| formula | space group | system | functional | mean transverse strain [%] |
|---|---|---|---|---|
| CoPdOSe | R3m, rhombohedral | -1.5% uniaxial strain along [0001] | PBEsol | 0.747 |
| Ni<sub>6</sub>PtFe | P4/mmm, tetragonal | -1.5% uniaxial strain along [001] | PBE | 0.573 |
| tetragonal diplatinum silicide | - | +0.5% uniaxial strain along [001] | PBE | -0.150 |
| ordered Ta<sub>0.5</sub>Nb<sub>0.5</sub>N | P-6m2, hexagonal | +1% uniaxial strain along [0001] | PBE | -0.167 |
| Ta<sub>5</sub>Zr<sub>3</sub>C<sub>8</sub> | R-3m, rhombohedral | +0.8% uniaxial strain along [0001] | PBEsol | -0.203 |
| Mg2GeO4 | P-3m1 | -1.6% uniaxial strain along [11-20] | r2SCAN | 0.402 |
| MoTiSeTe<sub>3</sub> | P3m1, trigonal | -3% uniaxial strain along [11-20] | rev-vdW-DF2 | 1.106 |
| chalcopyrite ZnGeAs2 | I-42d | +0.5% uniaxial strain along [001] | PBE | -0.149 |
| Ni<sub>3</sub>CoGe<sub>2</sub>Si<sub>2</sub> | P4mm, tetragonal | -0.8% uniaxial strain along [001] | PBEsol | 0.260 |
| NbZr<sub>2</sub>AlO<sub>8</sub> | I-4, tetragonal | -2% uniaxial strain along [001] | r2SCAN | 0.397 |
| InY<sub>2</sub>N<sub>3</sub> | P-3m1, trigonal | +1% uniaxial strain along [0001] | LDA | -0.216 |
| CuNiTi | I4mm, tetragonal | -1% uniaxial strain along [110] | LDA | 0.229 |